Computed values

MgZnC (F-43m, no. 216), m/n superlattice, m = 1, n = 1 by PBEsol (remark: doubtful) → ⟨ε∞⟩ 10.77, static refractive index n(0) averaged over directions 3.282